DFT results

We ran PBEsol on Ti3SnO8 (P2) and found that its magnetic moment per atom is 0.0 μB/atom.
We ran r2SCAN on HfTi3C4 (Pm-3m) and found that its magnetic moment per atom is 0.0 μB/atom.
When MgLaCaSbO₆ (Pc, no. 7) is calculated with r2SCAN, the magnetic moment per atom is 0.0 μB/atom.
When Y3Ga5O12 (Ia-3d) is calculated with r2SCAN, the magnetic moment per atom is 0.0 μB/atom.
We ran r2SCAN on Sc₂Si₂O₇ (P1̄, no. 2) and found that its magnetic moment per atom is 0.0 μB/atom.
We ran r2SCAN+U on AlYO₃ (Pnma, no. 62) and found that its magnetic moment per atom is 0.0 μB/atom.
When Li₂B₂S₅ (Cmcm, no. 63) is calculated with r2SCAN, the magnetic moment per atom is 0.0 μB/atom.
We ran r2SCANh on monoclinic NbAlO₄ and found that its magnetic moment per atom is 0.0 μB/atom.
When Al₃AgSb₂Te₂ (P4̄m2, no. 115) is calculated with r2SCAN, the magnetic moment per atom is 0.0 μB/atom.
When ZnLa₅Te₄ (I4/m, no. 87) is calculated with r2SCAN+rVV10, the magnetic moment per atom is 0.0 μB/atom.
When c-BAs is calculated with r2SCAN+U+rVV10, the magnetic moment per atom is 0.0 μB/atom.
When In₃ZnSr₂ (Cm, no. 8) is calculated with r2SCAN, the magnetic moment per atom is 0.0 μB/atom.